Calculated properties

Within TASK on r²SCAN+rVV10 geometries, a shorted capacitor of polar (Pca21) Hf0.5Zr0.5O2 (001) between Si-ended CoSi2(001) electrodes (8 cation planes thick, ordered alloy, fluorite-type CoSi2 strained to fit the film, abrupt single-domain model, polarization counted from cubic fluorite, with 1/2 O removed and 1/2 F added for each outermost cation at its top interface, polarized away from the top interface) (remark: not checked against measurements; the electrode is strained by up to 5.1%) is found to have an out-of-plane electric field in the film (negative when opposite to the polarization) of 2.1 MV/cm. the NiSi₂/Zn₀.₆₇Mg₀.₃₃O/NiSi₂ stack in short circuit ((0001)-oriented wurtzite film, Si-terminated (111) electrodes) (8 cation monolayers, zigzag cation ordering, C1 (fluorite) NiSi₂ electrodes strained to the film's in-plane lattice, abrupt single-domain) was studied in RPBE on r²SCAN+rVV10 geometries (remark: not checked against measurements; carriers spilled into the film in r2SCAN+rVV10, so barriers and fields reflect a pinned band edge, not the interface), where its out-of-plane electric field in the film (negative when opposite to the polarization) equals -0.2 MV/cm. the short-circuited RuO₂(100)/Pca2_1-Hf₀.₅Zr₀.₅O₂(001)/RuO₂(100) heterostructure with each electrode terminated by its O plane (8 cation planes thick, ordered alloy, rutile RuO2 strained to fit the film, abrupt single-domain model, polarization counted from cubic fluorite, with 1/2 H added for each outermost cation at its top interface, polarized toward the top interface) was studied in PBEsol on r²SCAN+rVV10 geometries (remark: not checked against measurements; an electrode reconstructed; sensitive to spin), where its out-of-plane electric field in the film (negative when opposite to the polarization) equals -6.9 MV/cm. a shorted PbZr₀.₅Ti₀.₅O₃-based FeCAP (P4mm phase, (001) orientation) with Cu(001) electrodes (16 cation planes thick, ending in (Zr,Ti)O2 below and PbO above, ordered alloy, fcc Cu strained to fit the film, single domain, polarized away from the top interface) was studied in r²SCAN+rVV10 (remark: not checked against measurements; an interface reacted), where its out-of-plane electric field in the film (negative when opposite to the polarization) equals -1.9 MV/cm. Within LDA on r²SCAN+rVV10 geometries, a Pt(001) top electrode / P4mm BaTiO₃(001) / SrO-terminated SrRuO₃(001) bottom electrode stack under short-circuit conditions (17 cation planes, TiO₂-terminated, cubic perovskite SrRuO₃ and fcc Pt electrodes strained to the film, abrupt single-domain model, P down, away from the top interface) (remark: not checked against measurements; sensitive to spin; a band edge is near the Fermi level in r2SCAN+rVV10, so carriers may spill into the film) is found to have an out-of-plane electric field in the film (negative when opposite to the polarization) of -0.8 MV/cm. Within TASK on r²SCAN+rVV10 geometries, a shorted capacitor of polar (Pca21) Hf0.5Zr0.5O2 (001) between Ti-ended TiN(111) electrodes (8 cation planes thick, ordered alloy, rock-salt TiN strained to fit the film, abrupt single-domain model, polarization counted from cubic fluorite, with Sc in place of all the outermost cations and 1/2 O removed for each outermost cation at its top interface, polarized away from the top interface) (remark: not checked against measurements; the film became distorted at an interface) is found to have an out-of-plane electric field in the film (negative when opposite to the polarization) of -9.5 MV/cm. wurtzite Al₀.₈₆Sc₀.₁₄N(0001) sandwiched between short-circuited Co(0001) electrodes (hcp cobalt contacts strained to fit a film 8 cation layers thick, ordered alloy with the less common cation in zigzag chains, sharp interfaces, single polarization domain) was studied in LDA on r²SCAN+rVV10 geometries (remark: not checked against measurements; an electrode reconstructed), where its out-of-plane electric field in the film (negative when opposite to the polarization) equals 1.1 MV/cm. a shorted capacitor of polar (Pca21) HfO2 (001) between Ru(0001) electrodes (8 cation planes thick, hcp Ru strained to fit the film, abrupt single-domain model, polarization counted from cubic fluorite) was studied in RPBE on r²SCAN+rVV10 geometries (remark: not checked against measurements; the electrode is strained by up to 6.4%), where its out-of-plane electric field in the film (negative when opposite to the polarization) equals 2.7 MV/cm. a shorted capacitor of tetragonal (P42/nmc) ZrO2 (100) between O-ended RuO2(100) electrodes (8 cation planes thick, clamped to the polar phase's lattice, pseudocubic indices, fourfold axis in the plane along the polar phase's long axis, rutile RuO2 strained to fit the film, single domain) was studied in LDA on r²SCAN+rVV10 geometries (remark: not checked against measurements; an electrode reconstructed; an interface reacted; sensitive to spin), where its magnitude of the out-of-plane electric field in the film equals 0.1 MV/cm. Within self-consistent HSE06 on r²SCAN+rVV10 geometries, the short-circuited MoN(0001)/Pca2_1-Hf₀.₅Zr₀.₅O₂(001)/MoN(0001) heterostructure with each electrode terminated by its N plane (8-cation-layer film, cation-ordered, MoN electrodes (NiAs structure) strained to the film's lattice, monodomain, sharp interfaces, polarization referenced to the cubic fluorite phase) (remark: not checked against measurements; the electrode is strained by up to 8.1%; an electrode reconstructed; a hybrid is unreliable in the metal) is found to have an out-of-plane electric field in the film (negative when opposite to the polarization) of 4.2 MV/cm. the short-circuited TiN(111)/Pca2_1-ZrO₂(001)/TiN(111) heterostructure with each electrode terminated by its Ti plane (8 cation planes thick, rock-salt TiN strained to fit the film, abrupt single-domain model, polarization counted from cubic fluorite, with 1/2 O removed for each outermost cation at its top interface, polarized away from the top interface) was studied in PBEsol on r²SCAN+rVV10 geometries (remark: not checked against measurements), where its out-of-plane electric field in the film (negative when opposite to the polarization) equals -0.8 MV/cm. FE PbTiO₃ (tetragonal, P4mm, (001) orientation) between the Ni-terminated faces of two NiAl(001) electrodes shorted together (16 cation layers, TiO₂ below, PbO above, CsCl-type NiAl lattice-matched to the film, abrupt interfaces, monodomain, polarization oriented toward the top interface) was studied in r²SCAN+rVV10 (remark: not checked against measurements), where its out-of-plane electric field in the film (negative when opposite to the polarization) equals -1.8 MV/cm. FE Hf₀.₅Zr₀.₅O₂(001) (Pca2_1) between (001)-oriented nickel plates with no voltage across them (thickness = 10 cation planes, ordered alloy configuration, misfit strain applied to the fcc Ni electrodes, abrupt interfaces and a single domain assumed, polarization w.r.t. nonpolar cubic fluorite) was studied in RPBE on r²SCAN+rVV10 geometries (remark: not checked against measurements), where its out-of-plane electric field in the film (negative when opposite to the polarization) equals 2.1 MV/cm. HfO₂ (tetragonal, P42/nmc, (100) orientation) between the Ta-terminated (111) faces of two TaN electrodes shorted together (8 cation planes, film clamped to the polar phase's lattice, pseudocubic indices, fourfold axis in-plane along the polar phase's long axis, rock-salt TaN strained to the film, abrupt single-domain model) was studied in PBEsol on r²SCAN+rVV10 geometries (remark: not checked against measurements; an electrode reconstructed), where its magnitude of the out-of-plane electric field in the film equals 0.0 MV/cm. an orthorhombic (Pca2_1) Hf₀.₅Zr₀.₅O₂(001) ferroelectric capacitor with Mo(110) electrodes at zero bias (8 cation planes thick, ordered alloy, bcc Mo strained to fit the film, abrupt single-domain model, polarization counted from cubic fluorite, with 1 O removed for each outermost cation at its top interface, polarized away from the top interface) was studied in r²SCAN+rVV10 (remark: not checked against measurements), where its out-of-plane electric field in the film (negative when opposite to the polarization) equals 1.8 MV/cm. an orthorhombic (Pca2_1) ZrO₂(111) ferroelectric capacitor with Ru(0001) electrodes at zero bias (6 cation planes thick, hcp Ru strained to fit the film, abrupt single-domain model, polarization counted from cubic fluorite, with 1 O removed for each outermost cation at its top interface, polarized away from the top interface) was studied in RPBE on r²SCAN+rVV10 geometries (remark: not checked against measurements), where its out-of-plane electric field in the film (negative when opposite to the polarization) equals 2.3 MV/cm. Within r²SCAN+rVV10, the ZrN/Al₀.₇₅Y₀.₂₅N/ZrN stack in short circuit ((0001)-oriented wurtzite film, N-terminated (111) electrodes) (t = 8 cation layers, cation-ordered alloy (minority species in zigzag chains), ZrN (B1) strained to lattice-match the film, monodomain state) (remark: not checked against measurements; an electrode reconstructed; an interface reacted) is found to have an out-of-plane electric field in the film (negative when opposite to the polarization) of -4.6 MV/cm. a shorted capacitor of monoclinic (P21/c) ZrO2 (001) between RuAl(110) electrodes (8 cation planes thick, clamped to the polar phase's lattice, twofold axis a along the polar phase's long axis, CsCl-type RuAl strained to fit the film, abrupt single-domain model) was studied in PBEsol on r²SCAN+rVV10 geometries (remark: not checked against measurements), where its magnitude of the out-of-plane electric field in the film equals 0.4 MV/cm.